Calculated properties

r²SCAN+rVV10 predicts that a free-standing HfO<sub>2</sub> slab (parent phase: monoclinic P21/c, orientation: (001), cation layers: 6) (2×1 cell, bare, doped with 2 Al for Hf and 1 O vacancy per 53 Å² cell, dopants in the second cation layer) (remark: this method missed its lab check) has a segregation energy from the film's middle (negative if favorable) of -0.350 eV per Al.

r²SCAN+rVV10 gives a free-standing (001) film of 6 cation layers cut from polar orthorhombic (Pca21) ZrO2 (polar axis c, 1×2 cell, with 2 × (OH⁻ added on the positive face and H⁺ added on the negative face), doped with 2 Al for Zr and 1 O vacancy per 53 Å² cell, dopants in the outermost cation layer at the polarization's positive face) (remark: this method missed its lab check; includes a lasting rearrangement of the host; the doped film is only metastable with the dopants in the middle) a segregation energy from the film's middle (negative if favorable) of -0.758 eV per Al.